First-principles data

1. ordered In0.2Ga0.6Al0.2As (space group R3m, #160): HSE06 hybrid DFT ΔEf -0.46 eV per atom
2. Cl1 Li1 O1 Rb2 (space group P4/mmm, #123): HSE12s computed minimum direct band gap 3.752 eV
3. Al1 Ga1 In2 N1 Sb3 (space group Pmm2, #25): r2SCAN+SOC computed band gap Eg 0.00 eV
4. O7 P2 Zn2 (space group C2/c, #15): r2SCAN meta-GGA softest optical mode frequency at q = 0 (negative if unstable) 89.12 cm^-1, mean high-frequency relative permittivity 2.950, polarization-averaged long-wavelength refractive index 1.718